Simulation summary

| crystal | space group | system | functional | calculated bandgap [eV] |
|---|---|---|---|---|
| MgScAlHfO$_{6}$ | R3 | on the lattice of MgAlGaHfO6 | HSE | 6.5 |
| C$_{6}$H$_{8}$F$_{4}$Hg$_{2}$N$_{2}$ | P$\bar{1}$ | - | optB88-vdW | 2.4 |
| ordered Mg$_{0.5}$Cd$_{0.5}$Se | P4/mmm | - | v2-sregTM | 0.0 |
| Sr$_{2}$ZnAsSb | Cmc2$_{1}$ | - | N12-SX | 0.7 |